Simulation summary

According to r²SCAN+rVV10, the etch step SF4(g) → F (on 2 Sr) + F (on 3 Sr and 1 Ti) + SF2 (on 2 O and 2 Sr) (SF4 breaking its S-F bond) on clean SrO-terminated (001) surface of tetragonal SrTiO3 (1.21 nm^2 surface supercell) (remark: not checked against measurements; the path starts from an adduct; the saddle covers only a later part of the step; the saddle covers only part of the step) has an energy barrier for the back reaction of 2.00 eV.
At the DFT (PBEsol) level, the band of the antisymmetric C-H stretch of CH2 bonded to C and N (mixed with the symmetric C-H stretch of CH3 bonded to C; 2 modes per cell) at the reacting site after the step O-H* + O-Hf(NEtMe)3* → (O)2Hf(NEtMe)2* + HNEtMe (earlier: Hf(NEtMe)4 binds at O-H and loses NEtMe as HNEtMe) on amorphous SiO2 slab bearing 4.1 OH per square nanometer of surface (supercell cross-section 1.5 nm²) (remark: not checked against measurements; one small patch, and a learned potential made the glass; the product may have lower forms) shows an IR intensity per cell from the dynamic dipole normal to the surface of 5.8 km/mol.
According to transition-state theory on r²SCAN+rVV10, the reaction MoCl5 → MoCl4* + Cl* at a full inhibitor layer of butanal (bound by butanal → C4H7O* + ½ H2; 5.9 per nm²), less one molecule per cell, on bare Mo(110) (1.54 nm² cell, gas at 10 Pa) (remark: not checked against measurements; each molecule is taken to wait as the bound ion; from a constrained structure, not a true saddle; the adsorbed precursor is ionized, so this holds only at about one per cell; the inhibitors move aside, over an unknown barrier; the top may be a constrained point on the way into the layer; with estimated vibrations) has an Arrhenius activation energy of the surface reaction starting from the adsorbed state at 400 °C of 0.87 eV, a log10 of the frequency factor for reaction of the adsorbed molecule in s⁻¹ at 400 °C of 12.4, a log10 of the rate constant from the adsorbed state in s⁻¹ at 400 °C of 5.8 and a log10 of the one-way (forward) rate per site in s⁻¹ at 400 °C, with no reverse reaction of 4.1.
According to ωB97X-D3(BJ), gaseous VI2 (name: vanadium diiodide) has a net Hirshfeld charge on the V atom of 0.36 e, a Hirshfeld charge per I atom of -0.18 e, a V Hirshfeld spin population of 2.98 and a Hirshfeld spin population on each I atom of 0.01.
According to rev-vdW-DF2, Mo(CO)6 adsorbate on the clean (111) surface of copper (intact molecule, surface coverage 1.14 nm^-2) (remark: the same calculation in r2SCAN+rVV10 missed its lab check; at best metastable, as a reacted form is lower in r2SCAN+rVV10) has an adsorbate binding energy Eb (more negative = stronger binding) of -0.32 eV.
At the ωB97M-V//ωB97X-D3(BJ) level, the gas-phase dissociation BCpCl2⁻ → BCl2⁻ + Cp (remark: not checked against measurements) shows an energy of dissociation at 0 K of 3.08 eV.
At the r²SCAN on r²SCAN+rVV10 geometries level, an O atom (bonded to H and C) of intact adsorbed HCOOH on uncovered (111) face of CoSi2 with a terminal silicon–cobalt–silicon trilayer (0.91 nm⁻² coverage) (remark: at best metastable, as a reacted form is lower) shows a Bader effective charge of oxygen in the ground state of -1.21 e, a Bader charge of O with the core hole (hole charge included) of -0.77 e and a ΔN_Bader of the adsorbate (core-hole state minus ground state, overestimates charge transfer) of 0.83.
According to LAK + Boltzmann transport with a constant relaxation time, theta-NTa (structure optimized with r2SCAN) (remark: the same calculation in r2SCAN missed its lab check on Hall coefficients for a constant mean free path; its Fermi surface is small, so slight doping could change this greatly) has a normal Hall coefficient at 295 K (low field along a, negative for n-type conduction) of 585 ×10⁻¹⁰ m³/C, an initial slope dρ_H/dB of the ordinary Hall resistivity at 295 K for B ∥ c (negative if electron-like) of 479 ×10⁻¹⁰ m³/C and an ordinary RH at 295 K (low-field limit, directional average, negative if electron-like) of 550 ×10⁻¹⁰ m³/C.
At the r²SCAN+rVV10 on rev-vdW-DF2 geometries level, an ordered monolayer of the phosphonic acid C8H19O3P (R-PO(OH)2 → RPO3* + H2, R = octyl) on clean (100) facet of TiN (packing density 3.2 molecules/nm², 2 per supercell) (remark: this kind of calculation missed its lab check; such changes were mostly too negative) shows a work function shift ΔΦ on coating of 0.94 eV.
At the r²SCAN + SOC + Boltzmann transport with a constant mean free path level, Lu3Pt4 in R-3 (structure optimized with r2SCAN) (remark: the same calculation in r2SCAN missed its lab check; the mean Hall coefficient's sign depends on the scattering that is assumed) shows a normal Hall coefficient at 295 K (low field along a, negative for n-type conduction) of 2.26 ×10⁻¹⁰ m³/C, an initial slope dρ_H/dB of the ordinary Hall resistivity at 295 K for B ∥ c (negative if electron-like) of -2.40 ×10⁻¹⁰ m³/C and an ordinary RH at 295 K (low-field limit, directional average, negative if electron-like) of 0.704 ×10⁻¹⁰ m³/C.
At the r²SCAN+rVV10 level, an unsupported (001) nanosheet comprising 4 cationic layers of orthorhombic Pca21-HfO2 (c as the polar axis, 1 O²⁻ taken from the negative surface and placed on the positive one per 1×2 cell of area 52 Å², polarity that of the as-cut slab) (remark: not checked against measurements; the film left that phase as it relaxed, and what it became depends on the search) shows an effective co-ordination number of cation layer 1, counting inwards from the face with positive bound polarisation charge of 4.7, an effective co-ordination number of cation layer 2, counting inwards from the face with positive bound polarisation charge of 6.5, an effective co-ordination number of cation layer 3, counting inwards from the face with positive bound polarisation charge of 6.5 and an effective co-ordination number of cation layer 4, counting inwards from the face with positive bound polarisation charge of 4.9.
At the a mean-field microkinetic model on optB88-vdW//rev-vdW-DF2 (worse than guessing on published processes) level, an AB-type thermal ALD process (A = RhCl3, B = SiH3N(CH3)2) for RhSi on Si-terminated RhSi(011) in the MnP structure (lattice constants b < a < c) (doses: 10 Pa for 2 s then 100 Pa for 10 s, with 5 s purges) (remark: this model missed its lab check; growth from the precursor alone may be false; some by-products' volatility is assumed; saturation is unsure, as dense layers rebuild the surface; unlimited, CVD-like growth from an endless supply of gas, with solid C favoured; the amount may depend on the film's assumed reach) shows a net Rh growth per cycle at 200 °C of 17 atoms/nm² and a net Si growth per cycle at 200 °C of 23 atoms/nm².
According to transition-state theory on ωB97M-V//r²SCAN+rVV10, the reaction Hacac → C5H7O2* + H* (Hacac = acetylacetone (enol)) on AlN(0001) with every outermost Al atom capped, 75% by NH2 and 25% by NH3 (10 Pa gas pressure, 1.00 nm² cell) (remark: r2SCAN+rVV10 missed its lab check on sticking probabilities; from a constrained structure, not a true saddle; the polar slab has an unscreened field; the product can fall back, so it assumes a further step that takes 1 s; with estimated vibrations) has a log10 of the net rate per site in s⁻¹ at 150 °C, ignoring competing reactions of -7.3, a log10 of the net rate per site in s⁻¹ at 250 °C, ignoring competing reactions of -8.4, a log10 of the net rate per site in s⁻¹ at 350 °C, ignoring competing reactions of -9.1 and a log10 of the net rate per site in s⁻¹ at 450 °C, ignoring competing reactions of -9.6.
At the rev-vdW-DF2//r²SCAN+rVV10 level, the reaction Cl* + H* → HCl(g) (recombinative desorption) at facing atoms of two dimer rows (Si-Cl and Si-H) on otherwise bare Si(001)-(2×1) (periodic surface cell, 2.36 nm²) (remark: r2SCAN+rVV10 missed its lab check on barriers; a spin crossing wasn't calculated; a state with two lone dangling bonds may have a lower, spin-polarized form) shows a forward activation energy of 1.88 eV, a barrier for the back reaction of the adsorbed products of 0.01 eV and an energetic span of the reaction path, desorption included (largest rise from any state to a later one) of 2.28 eV.
At the HISS level, an interstitial O2 molecule in amorphous In-Ga-Zn oxide (In:Ga:Zn = 2:3:1) (at a site beside a void where it rests at charge 0 as a triplet O2 molecule, with O bonded to no metal, and O bonded to Zn at 2.21 Å) (remark: a learned potential made the glass; not checked against measurements, and a related check on crystals missed; one site in one model) shows a (0/−2) CTL below the CBM of 1.34 eV, a (0/−1) CTL below the CBM of 1.71 eV and a (−1/−2) CTL below the CBM of 0.98 eV.
At the DFT (PBEsol) level, F on O's site in a stack of amorphous HfO2 and amorphous SiO2 between TiN(001) electrodes with 1.7 more O per nm² (site 2.1 Å from the electrode's outer plane (interface 1, amorphous HfO2), 2 Hf + 1 Ti neighbours, 8.6×10¹³ /cm²) (remark: one site in one model; not checked against measurements) shows a defect formation energy for electrons exchanged with the electrode Fermi level, with respect to F2 and O2 molecules of 0.31 eV.
According to LAK on r²SCAN geometries, an O atom (bonded to 2 In and 1 Zn; 3.62 Å from the defect) at an O vacancy (charge 0; the missing O was bonded to 3 In and 1 Ga; nearest metals Ga at 1.8 Å, In at 2.0 Å, In at 2.3 Å, In at 2.6 Å and Ga at 3.6 Å) in amorphous InGaZnO4 (a-InGaZnO4) (remark: such values missed their lab check; a learned potential made the glass; it may ionize in a larger cell) has a ¹⁷O quadrupolar coupling constant C_Q of 3.58 MHz.
At the transition-state theory on rev-vdW-DF2//r²SCAN+rVV10 level, WCl5 adsorbed on a full inhibitor layer of bis(dimethylamino)dimethylsilane (bound by SiMe2(NMe2)2 → SiC4H12N* + C2H6N*; 1.3 per nm²) on bare W(110) (1.48 nm² cell, gas at 10 Pa) (remark: not checked against measurements; it binds more strongly between the inhibitors; the adsorbed precursor is ionized, so this holds only at about one per cell; with estimated vibrations) shows a log10 of the equilibrium fractional coverage by the intact molecule at 400 °C, ignoring reactions of -5.1.
At the CCSD(T)//ωB97X-D3(BJ) level, the gas-phase dissociative electron attachment e⁻ + CH2FCl → CH2F + Cl⁻ (remark: not checked against measurements) shows a thermochemical threshold Eth(0 K) of 0.04 eV.
At the r²SCAN+rVV10 level, the reaction Si-CH3 + HF → Si-F + CH4 of one molecule with one Si-CH3 bond in OSG (SiCOH) with two methyl groups per three Si atoms (modeled as Si27C18O45H54) (reactant complex at a single typical site: bond length 1.83 Å, Si under attack with 3 O and 1 C neighbors, departing C with 3 H and 1 Si neighbors at 110°, 110° and 113° to the bond) (remark: the glass is a bond-switching model) shows a distance of the departing carbon atom from the attacked silicon atom of 1.83 angstrom, a d(Si–F) between the attacked atom and the F from the molecule of 3.36 angstrom, a distance between the attacking molecule's fluorine and the transferring hydrogen of 0.96 angstrom and a distance between the leaving-group carbon and the transferring hydrogen of 2.96 angstrom.
According to HISS, an O vacancy near the interface of Si4O5N2 on Si(001) (0.8 Å into the amorphous Si4O5N2 from interface 1, total charge +1, reaction: among the atoms of Si-H-Si, a step that breaks Si-H and forms N-H) (remark: one path at one site in one model; not checked against measurements) has an EFS − EIS of 1.57 eV.
According to HSE06-D3(BJ)//r²SCAN+rVV10, the reaction BH3(g) + H* → BH2* + H2(g) (exchange with a surface group; the two bonds swap partners) at a surface Ge atom next to Ge on H-terminated Si(001)-(2×1) (periodic surface cell, 2.36 nm²) (remark: not checked against measurements) has a net reaction energy including product desorption, from separated reactants to separated products of -0.28 eV.
According to r2SCAN meta-GGA, H_i near the SiO2/Si0.75Ge0.25(001) interface, Si0.75Ge0.25 coherently strained to Si (host a-SiO2, depth from interface 2: 1.9 Å, bonded neighbors: 1 O at q = +1, 1 Si at q = -1) (remark: one site in one model; a lower state of another sort isn't counted; its depth differs with its charge; the same calculation in HSE06 missed its lab check) has a +1/-1 trap level above the Si0.75Ge0.25 valence band edge of 0.32 eV.
At the rev-vdW-DF2 level, substitutional Cl at the Ir site 3.5 Å below the Si-terminated IrSi(011) surface (indexed with b < a < c, Cl off-site after relaxation) (remark: a whole plane shifted sideways, so it may depend on the slab's size) shows a Cl height above the topmost atoms of the clean surface of -3.62 angstrom, an off-site displacement of Cl of 0.91 angstrom, a closest chlorine–iridium contact distance of 2.30 angstrom, a closest chlorine–silicon contact distance of 2.32 angstrom, a q_Bader(Cl) of -0.68 e and a maximum host-atom displacement Δr_max of 0.75 angstrom.